Simulation summary

orthorhombic perovskite scandium aluminate was studied in SCAN, where its enthalpy of formation equals -3.6 eV per atom.